Meep, on r2SCAN with the gap of HSE06 predicts that rhombohedral ordered Ba₀.₅Sr₀.₅O in R3̄m has a 193 nm extinction ratio as a wire-grid polarizer of 11.7 dB and a WGP transmission T (λ = 193 nm) of 51 %.
Meep, on r2SCAN gives B2 CoAl in Pm3̄m a 193 nm extinction ratio as a wire-grid polarizer of 29.0 dB and a WGP transmission T (λ = 193 nm) of 28 %.